Computed values

ordered In0.5Ga0.5P [P3m1, #156], neutral antisite P on the In sublattice (PIn), 36-atom cell, from the pure elements / r²SCAN+D4 / formation energy: 2.13 eV